Computed values

clean Si₀.₇₅Ge₀.₂₅(001) 2x1, reaction SiH4(g) → SiH3* + H* (dissociative adsorption) at the two atoms of one dimer (bare Si and bare Si), surface cell area 2.41 nm²
functional: r²SCAN+rVV10
remark: one random arrangement of the alloy
zero-point correction to the activation barrier (from the adsorbed state): -0.02 eV
zero-point correction to the transition-state energy (relative to the separated reactants): 0.02 eV
zero-point correction to the adsorption energy before reaction: 0.04 eV
zero-point correction to the reaction energy (from the separated reactants to the product): 0.06 eV

surface reaction SiHI₃_ads → SiI₃_ads + H_ads on NiSi(111), Ni/Si termination
functional: optB88-vdW//rev-vdW-DF2
remark: not checked against measurements
reaction energy (each species adsorbed separately): -1.49 eV